At the r2SCAN+rVV10 level, a surface Ru atom (bonded to 9 Ru, and to Si of the adsorbate; level with the adsorbate-free surface's top heavy atom) beside the adsorbed product of the step SiH3(NiPr2) → SiH3* + NiPr2* on bare Ru(0001) slab (surface coverage 0.99 nm⁻²) (remark: the product may have lower forms) shows a minimum Ru–Ru bond length of 2.60 angstrom, a largest bond length d(Ru–Ru) of 2.78 angstrom and a d(Ru–Si_ads) of 2.31 angstrom.